Computed values

Task: estimate the WC result for Ni2FeAl [Fm-3m].
Answer: density of electronic states g(E) within roughly 0.2 eV on either side of the Fermi level 0.985 states/eV per atom, average Fermi velocity 2.838 10⁵ m/s, spin polarisation near the Fermi level -54.65 % and highest spin magnetic moment among all atomic sites 2.703 μ_B

Task: estimate the LDA result for Zn$_{3}$MgSe$_{2}$Te$_{2}$ [P3m1] (remark: doubtful: it includes the strain energy of another functional's geometry).
Answer: ΔH$_{f}$ -0.57 eV atom⁻¹

Task: estimate the LDA result for VTiZrN$_{3}$ [P3m1] ((11-20) in-plane biaxial strain of -4.5%, no out-of-plane cell relaxation).
Answer: theoretical band gap E$_{g}$ 0.00 eV

Q: What does LDA give for FeCuRbTe$_{2}$ [I-4m2] (remark: not the ground state)?
A: The density of electronic states g(E) within roughly 0.2 eV on either side of the Fermi level is 0.833 states/eV per atom, the spin polarisation near the Fermi level is -65.05 % and the highest spin magnetic moment among all atomic sites is 3.062 μ_B.

Task: estimate the PBEsol result for RbCsH$_{2}$ [P4/mmm] (+1.2% biaxial strain parallel to (110)) (remark: without LO-TO splitting).
Answer: highest phonon wavenumber at q = 0 (without LO–TO splitting) 706 cm^-1

Task: estimate the LAK result for Ta$_{2}$ScLuO$_{8}$ [P2] (+0.75% biaxial strain parallel to (100)) (remark: doubtful).
Answer: conduction-band effective mass 1.84 m_0

Task: estimate the v2-sregTM result for GaMgF$_{5}$ [P-1] (remark: doubtful).
Answer: harmonic mean of the directional hole effective masses 3.659 m_0

Q: What does MS2 give for InSb$_{4}$S$_{7}$ [P-3m1]?
A: The density of electronic states g(E) within roughly 0.4 eV on either side of the Fermi level is 0.247 states/eV per atom.

Q: What does LDA give for GeTe (germanium monotelluride) [Pmma]?
A: The ΔH$_{f}$ is 0.08 eV atom⁻¹.
In experiments on GeTe (R3m), the formation enthalpy is -33.5 kJ/mol, or -0.174 eV/atom.

Q: What does PBEsol give for AgLiK$_{2}$Br$_{2}$Cl$_{2}$ [Pmm2]?
A: The conduction-band effective mass is 0.38 m_0.

Task: estimate the LDA result for TaTiS$_{2}$Te$_{2}$ [P3m1].
Answer: density of electronic states g(E) within roughly 0.2 eV on either side of the Fermi level 0.615 states/eV per atom

Q: What does HSE06 give for Rh$_{2}$NpGe$_{2}$ [I4/mmm]?
A: The theoretical band gap E$_{g}$ is 0.00 eV.

Task: estimate the MACE-MPA-0 (machine-learned potential) result for Ru7Ge3Si [P-6m2].
Answer: average volume per atom 14.7 Å3/atom

Task: estimate the vdW-DF2 result for Sn$_{4}$InCa [Immm] (remark: doubtful: it includes the strain energy of another functional's geometry).
Answer: ΔH$_{f}$ -0.07 eV atom⁻¹

Q: What does MACE-MPA-0 (machine-learned potential) give for PdPtFe$_{6}$ [C2/m] (ordered, space group C2/m) (remark: doubtful: the cells may differ in a second way, such as a distortion that only some of them made, so their differences needn't come from the stated change)?
A: The energy relative to the P4/mmm ordering is -0.863 meV per atom.

Q: What does r²SCAN give for Zn$_{2}$Cd$_{4}$S$_{3}$Te$_{3}$ [Cm] ((001) in-plane biaxial strain of +1%, no out-of-plane cell relaxation)?
A: The strain energy E$_{s}$ is 1.785 meV per atom and the average in-plane normal stress (+ tensile, − compressive) is 1.187 GPa.

Q: What does HSE06 give for Bi$_{2}$Sr$_{5}$OTe [P4/mmm] (at p = 3 GPa)?
A: The theoretical band gap E$_{g}$ is 1.28 eV.

Q: What does r²SCAN give for Rb2KCu3P2 [R-3m, #166]?
A: The average volume per atom is 25.2 Å3/atom.

Task: estimate the PBEsol result for Pd$_{3}$Ir$_{3}$ScY$_{5}$ [Imm2].
Answer: average volume per atom 19.4 Å3/atom

Q: What does rSCAN give for VPbNO$_{2}$ [P4/mmm] (with the lattice vectors of PbTaNO$_{2}$)?
A: The magnetic moment is 0.00 μ_B/atom.

Q: What does r2SCAN+D3(BJ) give for C6H6BIO2 [P-1]?
A: The ΔH$_{f}$ is -0.47 eV atom⁻¹.

Task: estimate the PET-OMAD-S (machine-learned potential) result for CuZn$_{3}$Hg$_{2}$Mg$_{2}$S$_{8}$ [Pm].
Answer: average volume per atom 21.1 Å3/atom

Task: estimate the HSE06 result for Cd$_{2}$SeTe [P4/nmm] (remark: doubtful: it includes the strain energy of another functional's geometry).
Answer: ΔH$_{f}$ -0.46 eV atom⁻¹

Q: What does LDA give for BiTiCa$_{2}$O$_{6}$ [R3] (with the lattice vectors of Ca$_{2}$SnBiO$_{6}$)?
A: The density of electronic states g(E) within roughly 0.2 eV on either side of the Fermi level is 0.390 states/eV per atom.

Q: What does PET-OMat-S (machine-learned potential) give for GeZr$_{2}$C$_{2}$Sn [I-4m2]?
A: The lowest q = 0 optical phonon frequency ν$_{opt}$ (minus sign if imaginary) is -39.28 cm^-1.

Q: What does HSE06 give for Al$_{2}$Ga$_{2}$AgCu$_{3}$Te$_{8}$ [C2] (+1.6% biaxial strain parallel to (001))?
A: The average volume per atom is 29.2 Å3/atom.

Q: What does r²SCAN give for Ag$_{2}$SiTe$_{3}$ [Imm2]?
A: The theoretical band gap E$_{g}$ is 0.00 eV.

Task: estimate the vdW-DF result for SnAg$_{5}$ [Amm2] (remark: doubtful: it includes the strain energy of another functional's geometry).
Answer: ΔH$_{f}$ 0.11 eV atom⁻¹

Q: What does r2SCAN+rVV10 give for monoclinic TaTiPtSe6 [Cm] (under 0.5 GPa pressure)?
A: The average volume per atom is 22.2 Å3/atom.

Q: What does DD-RSH-CAM give for Ba2AuO2Br [R-3m]?
A: The theoretical band gap E$_{g}$ is 5.01 eV.

Q: What does r2SCAN+D3(BJ) give for Hf2ZrSe4Te2 [Cm]?
A: The average volume per atom is 27.3 Å3/atom.

Task: estimate the PBEsol result for Pt$_{2}$Ti$_{2}$SiGe [P2$_{1}$/m] (at p = 8 GPa).
Answer: average volume per atom 14.4 Å3/atom